First-principles data

Within PBE+rVV10L, the Sb(Te) defect (next to 3 In) in Ga₃InSe₂Te₂ [No. 156] (1 in 8) (remark: doubtful: the moment doesn't fit the electron count, so bands are partly filled on this k-mesh) is found to have a total spin magnetic moment of the cell of 0.525 Bohr magnetons and a largest single-site spin moment (m_max) of 0.107 Bohr magnetons. Within rev-vdW-DF2, the I(S) defect in Mo₃S₂Te₆W [No. 187] (1 in 6) (remark: doubtful) is found to have a total spin magnetic moment of the cell of 0.322 Bohr magnetons and a largest single-site spin moment (m_max) of 0.067 Bohr magnetons. Within RPBE, Ge substituting for N (site 2 of 6) in InScN2 [Cm] (1 in 18) (remark: doubtful: the moment doesn't fit the electron count, so bands are partly filled on this k-mesh) is found to have a total spin magnetic moment of the cell of 0.839 Bohr magnetons and a largest single-site spin moment (m_max) of 0.304 Bohr magnetons. The Ge(Sb) defect in In₃P₂Sb [No. 156] (1 in 4) was studied in PBEsol (remark: doubtful: the moment doesn't fit the electron count, so bands are partly filled on this k-mesh), where its total spin magnetic moment of the cell equals 0.653 Bohr magnetons and its largest single-site spin moment (m_max) equals 0.088 Bohr magnetons. Within HSE06, a neutral As-on-Cd antisite in Cd2Sn2AsP3 [C2] (32-atom cell) (remark: doubtful) is found to have a total spin magnetic moment of the cell of 0.023 Bohr magnetons and a largest single-site spin moment (m_max) of 0.002 Bohr magnetons. Within PBEsol, the In(Cd) defect in CdMg₃S₄ [No. 160] (under -1.5% of biaxial strain in the (111) plane, 1 in 4) (remark: doubtful) is found to have a total spin magnetic moment of the cell of 0.924 Bohr magnetons. Within r²SCAN+D3(BJ), the Sn(P) defect in palladium thiophosphate [No. 164] (1 in 4) (remark: doubtful: the moment doesn't fit the electron count, so bands are partly filled on this k-mesh) is found to have a total spin magnetic moment of the cell of 0.780 Bohr magnetons and a largest single-site spin moment (m_max) of 0.203 Bohr magnetons. The neutral V(Al) defect (site 4 of 4) in Al₄AsGaP₄ [No. 8] (30-atom cell) was studied in PBE (remark: doubtful: the moment doesn't fit the electron count, so bands are partly filled on this k-mesh), where its total spin magnetic moment of the cell equals 2.036 Bohr magnetons and its largest single-site spin moment (m_max) equals 0.239 Bohr magnetons. The Al(Si) defect in GeO₆Si₂ [No. 5] (25% Al) was studied in PBE+D3, where its total spin magnetic moment of the cell equals 1 Bohr magnetons and its largest single-site spin moment (m_max) equals 0.279 Bohr magnetons. The neutral V(Zn) defect (site 1 of 2) in CdMg₂O₅Zn₂ [No. 160] (30-atom cell) was studied in revTPSS, where its total spin magnetic moment of the cell equals 1.986 Bohr magnetons and its largest single-site spin moment (m_max) equals 0.377 Bohr magnetons. The Zr(Sc) defect (site 1 of 2) in InN₄Sc₂Y [No. 99] (1 in 8) was studied in PBEsol (remark: doubtful), where its total spin magnetic moment of the cell equals 0.332 Bohr magnetons and its largest single-site spin moment (m_max) equals 0.039 Bohr magnetons. The neutral V(Si) defect in GeO₄Si [No. 4] (24-atom cell) was studied in PBEsol+D3(BJ), where its total spin magnetic moment of the cell equals 4 Bohr magnetons and its largest single-site spin moment (m_max) equals 0.966 Bohr magnetons. Cu substituting for Mn in beta-Mn2V2O7 [C2/m] (1 in 6) was studied in PBE (remark: not the ground state), where its total spin magnetic moment of the cell equals 24 Bohr magnetons and its largest single-site spin moment (m_max) equals 3.682 Bohr magnetons. Sb substituting for Pb in PbSi2N4 [I-42d] (1 in 4) was studied in LDA (remark: doubtful), where its total spin magnetic moment of the cell equals 0.189 Bohr magnetons and its largest single-site spin moment (m_max) equals 0.038 Bohr magnetons. Within LAK, W substituting for Nb in TiNbCo4 [F-43m] (1 in 4) (remark: doubtful) is found to have a total spin magnetic moment of the cell of 29.65 Bohr magnetons. Within LDA+U, W-site vanadium in tetragonal tungsten(VI) oxide [No. 130] (1 in 8) (remark: doubtful) is found to have a total spin magnetic moment of the cell of 0.328 Bohr magnetons and a largest single-site spin moment (m_max) of 0.052 Bohr magnetons. Co substituting for Pt in half-Heusler TiPtGe [F-43m] (1 in 8) was studied in revPBE (remark: doubtful), where its total spin magnetic moment of the cell equals 0.001 Bohr magnetons and its largest single-site spin moment (m_max) equals 0.000 Bohr magnetons. The C(N) defect (site 1 of 3) in AlInN₆Sc₄ [No. 5] (1 in 24) was studied in r2SCAN (remark: doubtful), where its total spin magnetic moment of the cell equals 0.964 Bohr magnetons. Within r²SCAN+rVV10, the Br(O) defect in In₂MnO₄ [No. 141] (1 in 16) (remark: doubtful) is found to have a total spin magnetic moment of the cell of 0.042 Bohr magnetons and a largest single-site spin moment (m_max) of 4.136 Bohr magnetons. The Cu(Mg) defect in H₃Mg₃N [No. 221] (1 in 12) was studied in PBEsol, where its total spin magnetic moment of the cell equals 0.999 Bohr magnetons and its largest single-site spin moment (m_max) equals 0.396 Bohr magnetons. Within LDA, the Bi(Te) defect (site 3 of 3) in Mo₂STe₃ [No. 44] (16.7% Bi) (remark: doubtful) is found to have a total spin magnetic moment of the cell of 0.000 Bohr magnetons and a largest single-site spin moment (m_max) of 0.000 Bohr magnetons. The C(N) defect (site 2 of 2) in AlN₃Sc₂ [No. 71] (16.7% C) was studied in AM05 (remark: doubtful), where its total spin magnetic moment of the cell equals 0.014 Bohr magnetons and its largest single-site spin moment (m_max) equals 0.007 Bohr magnetons. Cd substituting for In in InPS4 [I-4] (1 in 5) was studied in PBEsol (remark: doubtful), where its total spin magnetic moment of the cell equals 0.479 Bohr magnetons and its largest single-site spin moment (m_max) equals 0.028 Bohr magnetons. Within PBEsol, the neutral V(O) defect (site 2 of 2) in orthorhombic potassium niobium oxide (under -1% of biaxial strain in the (100) plane, 30-atom cell) (remark: doubtful) is found to have a total spin magnetic moment of the cell of 0.497 Bohr magnetons and a largest single-site spin moment (m_max) of 0.080 Bohr magnetons. Within PBEsol, Si substituting for N in LiH2N [Fddd] (12.5% Si) is found to have a total spin magnetic moment of the cell of 1 Bohr magnetons and a largest single-site spin moment (m_max) of 0.234 Bohr magnetons. The Al(Si) defect in alpha-quartz silicon dioxide [No. 154] (1 in 9) was studied in SCAN, where its total spin magnetic moment of the cell equals 1 Bohr magnetons and its largest single-site spin moment (m_max) equals 0.220 Bohr magnetons. The In(Mn) defect in wolframite-type manganese molybdate [No. 13] (1 in 4) was studied in PBEsol (remark: not the ground state), where its total spin magnetic moment of the cell equals 14 Bohr magnetons and its largest single-site spin moment (m_max) equals 3.755 Bohr magnetons. The neutral Fᵢ defect in quartz-type germania (27-atom cell) was studied in LDA, where its total spin magnetic moment of the cell equals 1 Bohr magnetons and its largest single-site spin moment (m_max) equals 0.525 Bohr magnetons. The neutral V(N) defect (site 4 of 4) in α-silicon nitride [No. 159] (28-atom cell) was studied in PBE, where its total spin magnetic moment of the cell equals 1 Bohr magnetons and its largest single-site spin moment (m_max) equals 0.113 Bohr magnetons. Within PBE+D3, O substituting for N (site 2 of 4) in Si2GeN4 [P21/m] (1 in 16) is found to have a total spin magnetic moment of the cell of 0.996 Bohr magnetons and a largest single-site spin moment (m_max) of 0.123 Bohr magnetons. Within PBEsol, the Al(Ge) defect in Ba₂Ge [No. 62] (1 in 8) (remark: doubtful) is found to have a total spin magnetic moment of the cell of 0.265 Bohr magnetons and a largest single-site spin moment (m_max) of 0.019 Bohr magnetons. Within PBEsol, the Mn(Cu) defect in CuORb [No. 139] (1 in 12) is found to have a total spin magnetic moment of the cell of 4 Bohr magnetons.